Calculated properties

r2SCAN meta-GGA run on F6 Sr1 Ti1 (Fm3̄m) (remark: has imaginary modes) finished: highest phonon frequency = 685 cm-1, highest longitudinal phonon frequency at gamma = 685 cm-1
r2SCAN meta-GGA run on Cu3 Ho3 Sb4 (I4̄3d) finished: highest phonon frequency = 212 cm-1, mean phonon frequency = 125 cm-1, Debye temperature of the mean phonon frequency = 240 K, widest phonon gap = 8 cm-1, zero point energy = 23.3 meV/atom, isochoric specific heat at 298 K = 0.206 J/(g K)
r2SCAN meta-GGA run on H1 O3 P1 Tl1 (P2₁/c) finished: highest phonon frequency = 2766 cm-1, mean phonon frequency = 592 cm-1, Debye temperature of the mean phonon frequency = 1136 K, widest phonon gap = 1322 cm-1, zero point energy = 110.1 meV/atom, isochoric specific heat at 298 K = 0.332 J/(g K)
r²SCAN+U+rVV10 run on Ni1 O2 (P6₃mc) finished: highest phonon frequency = 703 cm-1, mean phonon frequency = 481 cm-1, Debye temperature of the mean phonon frequency = 923 K, widest phonon gap = 0 cm-1, zero point energy = 89.5 meV/atom, isochoric specific heat at 298 K = 0.529 J/(g K)
r2SCAN meta-GGA run on Al1 Mg1 Rh1 Ti1 (F4̄3m) finished: highest phonon frequency = 411 cm-1, mean phonon frequency = 238 cm-1, Debye temperature of the mean phonon frequency = 456 K, widest phonon gap = 19 cm-1, zero point energy = 44.2 meV/atom, isochoric specific heat at 298 K = 0.437 J/(g K)
r2SCAN meta-GGA run on fcc Pt finished: highest phonon frequency = 192 cm-1, mean phonon frequency = 117 cm-1, Debye temperature of the mean phonon frequency = 224 K, widest phonon gap = 0 cm-1, zero point energy = 21.7 meV/atom, isochoric specific heat at 298 K = 0.124 J/(g K) [lab value: Debye temperature 240 K (calorimetric, low-temperature limit)]
r²SCAN+rVV10 run on Cs1 O1 Pa1 S2 (P2₁/m) finished: highest phonon frequency = 839 cm-1, highest longitudinal phonon frequency at gamma = 837 cm-1, mean phonon frequency = 192 cm-1, Debye temperature of the mean phonon frequency = 369 K, widest phonon gap = 434 cm-1, zero point energy = 35.8 meV/atom
r²SCAN+rVV10 run on TlCl (Cmcm) finished: highest phonon frequency = 179 cm-1, highest longitudinal phonon frequency at gamma = 179 cm-1, mean phonon frequency = 79 cm-1, Debye temperature of the mean phonon frequency = 151 K, widest phonon gap = 0 cm-1, zero point energy = 14.6 meV/atom [lab value: TlCl (Pm-3m): zone-centre LO phonon 159 cm⁻¹, Debye temperature 125 K]
r²SCAN+U run on monoclinic FeAsO₄ finished: highest phonon frequency = 975 cm-1, highest longitudinal phonon frequency at gamma = 974 cm-1, mean phonon frequency = 407 cm-1, Debye temperature of the mean phonon frequency = 781 K, widest phonon gap = 139 cm-1, zero point energy = 75.7 meV/atom
r2SCAN meta-GGA run on Bi1 La1 O6 Sr2 (R3̄) finished: highest phonon frequency = 638 cm-1, mean phonon frequency = 263 cm-1, Debye temperature of the mean phonon frequency = 504 K, widest phonon gap = 90 cm-1, zero point energy = 48.8 meV/atom, isochoric specific heat at 298 K = 0.342 J/(g K)
r²SCAN+U run on As1 Cr1 O6 Ti1 (P3̄1c) finished: highest phonon frequency = 761 cm-1, mean phonon frequency = 431 cm-1, Debye temperature of the mean phonon frequency = 827 K, widest phonon gap = 0 cm-1, zero point energy = 80.2 meV/atom, isochoric specific heat at 298 K = 0.577 J/(g K)
r²SCAN+rVV10 run on RbLaSe2 (R-3m) finished: highest phonon frequency = 198 cm-1, highest longitudinal phonon frequency at gamma = 198 cm-1, mean phonon frequency = 106 cm-1, Debye temperature of the mean phonon frequency = 204 K, widest phonon gap = 0 cm-1, zero point energy = 19.8 meV/atom